Computed values

substitutional V on the Pd site in amorphous Pd80Si20 (mean over sites) was studied in r2SCAN (remark: a learned potential made the glass), where its electrons lost by V according to Bader charge analysis equals 1.21 e, its volume of the Bader basin of V equals 10.3 Å^3, its magnetic moment of V equals 1.90 Bohr magnetons and its NN distance around V equals 2.54 Å.
A V atom (in Cl3HOV; bonded to O and 3 Cl, and to O of the surface) of the adsorbed product of the step O-H* + VOCl3 → O-VCl3(OH)* on α-cristobalite SiO2(101) slab with single (Q3) silanols at a coverage of 4.9 nm⁻² (coverage 0.61 per nm²) was studied in r²SCAN on r²SCAN+rVV10 geometries (remark: the product may have lower forms; less sure, as electrons probably drifted into a level that the hole pulls down), where its net Bader charge of the core-ionized vanadium atom, core-hole charge included equals 1.79 e and its increase in the adsorbate's Bader electron population with the core hole (an overestimate of the charge transfer) equals 0.47.